| crystal | system | functional | remark | result |
|---|---|---|---|---|
| Ruddlesden-Popper Sr2TiO4 in which potassium occupies 2 of the Sr sites and tantalum occupies 2 of the Ti sites in each 4-formula-unit cell | lowest arrangement found, stress-free, space group P4mm, the ideal Ruddlesden-Popper cell's axes a ≤ b | r2SCAN+rVV10 | not checked against measurements; functionals disagree on whether it's polar; includes local shifts around the defects | mean polar off-centring of titanium along the a axis 0.000 Å; average polar displacement of Ti along b 0.000 Å; site-averaged Ti polar displacement δ_c 0.027 Å |
| Si-substituted anatase TiO2 (1 Si on Ti sites per 8 formula units) | (101) film at +2% biaxial strain, space group Cm, the ideal anatase cell's axes | r2SCAN+rVV10 | not checked against measurements; includes local shifts around the defects | mean polar off-centring of titanium along the a axis 0.003 Å; average polar displacement of Ti along b 0.000 Å; site-averaged Ti polar displacement δ_c 0.010 Å; polarization P from ionic displacements and formal charges 1.7 μC cm⁻² |
| rutile TiO2 with 1 Si for Ti in 16 formula units | stress-free, space group Fmm2, the ideal rutile cell's axes a ≤ b | DFT-PBEsol | not checked against measurements; functionals disagree on whether it's polar; undoped rutile TiO2 comes out much too soft; includes local shifts around the defects | mean polar off-centring of titanium along the a axis 0.000 Å; average polar displacement of Ti along b 0.000 Å; site-averaged Ti polar displacement δ_c 0.013 Å |
| perovskite SrTiO3 with 2 Zr for Ti in 8 formula units | one quasi-random cell, stress-free, space group Cmc21, pseudocubic axes a ≤ b ≤ c | DFT (LDA) | not checked against measurements; its symmetry isn't settled; omits the quantum motion that keeps real SrTiO3 non-polar; includes local shifts around the defects | mean polar off-centring of titanium along the a axis 0.000 Å; average polar displacement of Ti along b 0.000 Å; site-averaged Ti polar displacement δ_c 0.103 Å |
| perovskite CaTiO3 with 1 Mg for Ti and 2 Ta for Ti in 8 formula units | lowest arrangement found, stress-free, space group P1, pseudocubic axes a ≤ b ≤ c | DFT (LDA) | not checked against measurements; includes local shifts around the defects | mean polar off-centring of titanium along the a axis 0.006 Å; average polar displacement of Ti along b 0.001 Å; site-averaged Ti polar displacement δ_c 0.038 Å |
| perovskite SrTiO3 with 1 Zr for Ti in 4 formula units | (001) film clamped to the lattice of LaNiO3, space group P4, pseudocubic axes a ≤ b | DFT (LDA) | not checked against measurements; for one orientation of the dopants; omits the quantum motion that keeps real SrTiO3 non-polar; includes local shifts around the defects | mean polar off-centring of titanium along the a axis 0.000 Å; average polar displacement of Ti along b 0.000 Å; site-averaged Ti polar displacement δ_c 0.127 Å |
| 8-formula-unit SrTiO3 perovskite supercell with 1 La substituted for Sr and 1 Al for Ti | SQS, no configurational averaging, zero stress, space group: P1, pseudocubic axes: a ≤ b ≤ c | DFT (LDA) | not checked against measurements; omits the quantum motion that keeps real SrTiO3 non-polar; includes local shifts around the defects | mean polar off-centring of titanium along the a axis 0.001 Å; average polar displacement of Ti along b 0.005 Å; site-averaged Ti polar displacement δ_c 0.004 Å |
| coherent rutile TiO2/ZrO2 multilayer with periodic (110) stacking | 1 and 1 cation planes in turn, stress-free, space group Pc, the ideal rutile cell's axes a ≤ b | DFT-PBEsol | not checked against measurements; undoped rutile TiO2 comes out much too soft | mean polar off-centring of titanium along the a axis 0.134 Å; average polar displacement of Ti along b 0.134 Å; site-averaged Ti polar displacement δ_c 0.072 Å |
| Mg-substituted perovskite SrTiO3 (1 Mg on Sr sites per 8 formula units) | stress-free, space group Amm2, pseudocubic axes a ≤ b ≤ c | r2SCAN+rVV10 | not checked against measurements; omits the quantum motion that keeps real SrTiO3 non-polar; includes local shifts around the defects | mean polar off-centring of titanium along the a axis 0.000 Å; average polar displacement of Ti along b 0.114 Å; site-averaged Ti polar displacement δ_c 0.114 Å |
| Al-doped rutile TiO2 with 2 Al replacing Ti and 1 O vacancy per 16 formula units | film orientation: (110), strain: 50% of that for lattice match to SnO2, configuration: lowest-energy found, space group: Cm, axes: ideal rutile (a ≤ b) | DFT (LDA) | not checked against measurements; the rutile cell can't hold a distortion that may lower it; for one orientation of the dopants; undoped rutile TiO2 comes out much too soft; includes local shifts around the defects | mean polar off-centring of titanium along the a axis 0.034 Å; average polar displacement of Ti along b 0.034 Å; site-averaged Ti polar displacement δ_c 0.091 Å |
| rutile phase of TiO2 | (101) film strained 50% of the way to the lattice of WO2, space group P1, the ideal rutile cell's axes | r2SCAN+rVV10 | not checked against measurements; its symmetry isn't settled; undoped rutile TiO2 comes out much too soft | mean polar off-centring of titanium along the a axis 0.001 Å; average polar displacement of Ti along b 0.000 Å; site-averaged Ti polar displacement δ_c 0.001 Å; polarization P from ionic displacements and formal charges 0.2 μC cm⁻² |
| F-doped, Ti-deficient anatase TiO2 (4 F_O + 1 V_Ti in 16 f.u.) | lowest-energy configuration found, zero stress, space group C2, axes of the ideal anatase cell with a ≤ b | r2SCAN+rVV10 | not checked against measurements; includes local shifts around the defects | mean polar off-centring of titanium along the a axis 0.006 Å; average polar displacement of Ti along b 0.006 Å; site-averaged Ti polar displacement δ_c 0.000 Å; polarization P from ionic displacements and formal charges 1.7 μC cm⁻² |
| TiO2:Al,F (rutile, 1 Al_Ti + 1 F_O in 8 f.u.) | (001) epilayer, 0% biaxial strain, most stable atomic arrangement identified, sp. gr. Cm, ideal rutile crystal axes chosen so that a ≤ b | DFT-PBEsol | not checked against measurements; undoped rutile TiO2 comes out much too soft; includes local shifts around the defects | mean polar off-centring of titanium along the a axis 0.015 Å; average polar displacement of Ti along b 0.015 Å; site-averaged Ti polar displacement δ_c 0.057 Å |
| superlattice of alternating (001) layers of perovskite SrTiO3 and BaZrO3 | 1 and 1 cation planes in turn, stress-free, space group Pc, pseudocubic axes a ≤ b | DFT-PBEsol | not checked against measurements; omits the quantum motion that keeps real SrTiO3 non-polar | mean polar off-centring of titanium along the a axis 0.142 Å; average polar displacement of Ti along b 0.142 Å; site-averaged Ti polar displacement δ_c 0.059 Å |
| TiO2 in the anatase structure with 1 interstitial Sc accompanying 3 Sc-for-Ti substitution per 12 formula units | lowest-energy configuration found, zero stress, space group P1, axes of the ideal anatase cell with a ≤ b | r2SCAN+rVV10 | not checked against measurements; includes local shifts around the defects | mean polar off-centring of titanium along the a axis 0.021 Å; average polar displacement of Ti along b 0.019 Å; site-averaged Ti polar displacement δ_c 0.006 Å |
| BaTiO3 in its perovskite form | (001) film clamped to the lattice of SrMoO3, space group Cm, pseudocubic axes a ≤ b | DFT (LDA) | not checked against measurements | mean polar off-centring of titanium along the a axis 0.031 Å; average polar displacement of Ti along b 0.031 Å; site-averaged Ti polar displacement δ_c 0.120 Å |